{"compound": "KPbBi", "space_group": "Pnma", "system": "(101) surface", "method": "r2SCAN+rVV10", "surface energy σ [J m-2]": 0.32}
{"compound": "orthorhombic (ClF4)(BF4)", "space_group": "Amm2", "method": "r2SCAN+rVV10", "total magnetic moment per atom [μB per atom]": 0.00}
{"compound": "MnGa2GeN4", "space_group": "I-42m", "method": "r2SCAN+rVV10", "ΔHf [eV per atom]": -0.55}
{"compound": "orthorhombic CuPd4O5", "space_group": "Cccm", "system": "temperature: 300", "method": "r2SCAN+U", "remark": "without scattering by electrons or spins; metallic, and in good metals electrons carry most of the heat; the lattice part leaves out scattering by electrons, so may be too high", "largest principal value of the r2SCAN+U BTE lattice thermal conductivity tensor at 300 K [W/mK]": 60.48, "average lattice thermal conductivity of the isotopically pure crystal at 300 K (BTE, r2SCAN+U) [W/mK]": 59.31, "κph,a (300 K, r2SCAN+U BTE) [W/mK]": 60.48, "lattice thermal conductivity along the b axis at 300 K (BTE, r2SCAN+U) [W/mK]": 42.99, "phonon thermal conductivity in the c direction at 300 K from the BTE with r2SCAN+U force constants [W/mK]": 59.44}
{"compound": "rhombohedral LuCuCdZnTe4", "space_group": "R3m", "method": "r2SCAN+rVV10", "average volume per atom [A^3/atom]": 29.0}
{"compound": "triclinic KCaVO4", "space_group": "P-1", "method": "HSE06", "calculated VBM–CBM gap [eV]": 5.69}
{"compound": "triclinic NbSI2", "space_group": "P1", "method": "r2SCAN+D4", "calculated ΔE (lowest direct gap − fundamental gap, free-standing 1L) [eV]": 0.00, "isolated-layer ionization energy IE (work function if metallic) [eV]": 5.52, "vacuum-level shift from one side of a freestanding layer to the other [eV]": 0.00, "calculated band gap increase from bulk to freestanding monolayer [eV]": 0.06, "2D magnetization M2D of a freestanding layer [μB per nm²]": 0}
{"compound": "trigonal La8Ti3W13O51", "space_group": "P3m1", "system": "wavelength: 633, thickness: 10", "method": "r2SCAN, from the optical spectrum", "plasma frequency of the Drude term [eV]": 2.75}
{"compound": "D019 Co3Pt", "space_group": "P6_3/mmc", "method": "r2SCAN", "elastic shear modulus [GPa]": 97, "Young's modulus [GPa]": 256}
{"compound": "hexagonal AlTaN2", "space_group": "P6_3/mmc", "system": "(0001) slab", "method": "r2SCAN", "surface energy σ [J m-2]": 3.09}
{"compound": "ScHfInN", "space_group": "P63mc", "method": "PBEsol", "ΔHf [eV per atom]": -1.26}
{"compound": "cubic Mg8CuAg7Sb8", "space_group": "F-43m", "method": "Boltzmann equation in r2SCAN+rVV10", "remark": "without scattering by electrons; metallic, and in good metals electrons carry most of the heat; the lattice part leaves out scattering by electrons, so may be too high", "ratio of maximum to minimum directional lattice thermal conductivity at 300 K from the Boltzmann transport equation with the r2SCAN functional": 1.00, "smallest eigenvalue of the κL tensor at 300 K (r2SCAN-BTE) [W/mK]": 2.53, "κl,avg (300 K, phonon BTE, r2SCAN) [W/mK]": 2.53}